{"formula": "Bi₄CoFe₃O₁₂", "sg": "P1", "xc": "r²SCAN+U", "bulk modulus B [GPa]": 111}
{"formula": "ordered Zr₀.₅Ti₁.₅Ru", "sg": "P4/mmm", "xc": "r²SCAN", "bulk modulus B [GPa]": 160}
{"formula": "Zn₆VO₄(PO₄)₃", "sg": "P1", "xc": "r²SCAN", "bulk modulus B [GPa]": 35}
{"formula": "TbHg", "sg": "Pm-3m", "xc": "r²SCAN", "bulk modulus B [GPa]": 74}
{"formula": "La₂Ir₄ZnAs₃", "sg": "P-4m2", "xc": "r²SCAN", "bulk modulus B [GPa]": 163}
{"formula": "LaZn₂GaGe", "sg": "Imm2", "xc": "r²SCAN", "bulk modulus B [GPa]": 79}
{"formula": "AgMnSeF₂", "sg": "P4/mmm", "xc": "r²SCAN", "bulk modulus B [GPa]": 73}
{"formula": "Tl₂PdBrCl₃", "sg": "Amm2", "xc": "r²SCAN+rVV10", "bulk modulus B [GPa]": 19}